Calculated properties

HSE06+rVV10 on r2SCAN+rVV10 geometries predicts that one Rh atom on free-standing monolayer 1T-SnS2 with two S vacancies, one in each face and as close as they can be (where it lands, in a periodic sheet of 46 atoms) has a HOMO level, with the atom-side vacuum level as zero of -6.10 eV and a LUMO energy referenced to vacuum at the atom-bearing face of -5.22 eV.